Compound, Case, Functional, Remark, Result
Ir at the Σ9 (114)[1-10] symmetric tilt grain boundary in bcc Mo, "substituting for Mo 1.5 Å from the boundary plane, one solute atom per 0.84 nm²", r²SCAN, this method missed its lab check, energy of the segregated solute minus that of the solute on a substitutional site in bulk Mo -1.03 eV
F at the coincidence interface of Mo(110) with two sheets of graphene, "one solute atom per 1.12 nm², matched at 16:22 surface cells, rotated by 6.2°, graphene strained by -0.1% and -2.6%", RPBE+D4, "not checked against measurements; an idealized interface, with no sites tried inside the graphene; its dispersion energy is unsure; its electronic state is unsure", "solute binding energy at the most stable site relative to a substitutional site in bulk Mo, negative if bound -4.20 eV"
Na at the coincidence boundary between Mo (001) and TiN (001), "substitutional at the most loosely packed Mo site, 0.79 nm² per solute, 8:9 supercell matching, rotation 45°, in-plane strain in TiN of -0.7% and -0.7%", r²SCAN, "not checked against measurements; an idealized interface, with no sites tried inside the TiN", energy of the segregated solute minus that of the solute on a substitutional site in bulk Mo -1.66 eV